| Formula | Space group | System | Method | HSE06 electron effective mass along the lightest direction [m_0] | m_e* (HSE06, heaviest direction) [m_0] | Conduction-band DOS effective mass from HSE06 [m_0] | Assured m*_DOS,e (HSE06) [m_0] | Electron complexity factor (HSE06) | Assured N_v*K* for electrons (HSE06) |
|---|---|---|---|---|---|---|---|---|---|
| hexagonal ZrCl2 | P6_3/mmc, hexagonal | carriers: electrons | a calculation of masses (PBEsol's bands fitted to HSE06's, without spin-orbit coupling) | 0.63 | 0.76 | 2.17 | 2.17 | 5.9 | 5.9 |
| vacancy-ordered double perovskite Cs2HfI6 | - | carriers: both | a calculation of masses (PBEsol's bands fitted to HSE06's, with spin-orbit coupling) | 1.44 | 1.44 | 3.28 | 2.59 | 3.4 | 2.1 |
| RbHg2AsBr2 | P-4m2 | carriers: electrons | a calculation of masses (PBEsol's bands fitted to HSE06's, with spin-orbit coupling) | 0.14 | 0.27 | 0.17 | 0.17 | 1.0 | 1.0 |
| BaSrZnN2 | P4/mmm | carriers: both | HSE06 hybrid DFT | 0.36 | 1.16 | 0.91 | 0.91 | 1.6 | 1.6 |
| BaHI | P4/nmm | carriers: electrons | a calculation of masses (PBEsol's bands fitted to HSE06's, without spin-orbit coupling) | 0.39 | 0.81 | 0.49 | 0.49 | 1.1 | 1.1 |
| trigonal MgAl3Te4I | P3m1, trigonal | carriers: electrons | a calculation of masses (PBEsol's bands fitted to HSE06's, with spin-orbit coupling) | 0.29 | 3.65 | 2.07 | 2.07 | 10.9 | 10.9 |
| MgAl2Te4 | R-3m | carriers: electrons | a calculation of masses (PBEsol's bands fitted to HSE06's, with spin-orbit coupling) | 0.28 | 0.54 | 1.40 | 0.30 | 8.5 | 1.3 |
| orthorhombic Ca3AsN | - | carriers: both | HSE06 hybrid DFT | 0.32 | 0.54 | 0.55 | 0.55 | 1.4 | 1.4 |
| TlInI2 | Fm-3m | carriers: electrons | a calculation of masses (PBEsol's bands fitted to HSE06's, with spin-orbit coupling) | 0.27 | 0.27 | 0.26 | 0.26 | 0.9 | 0.9 |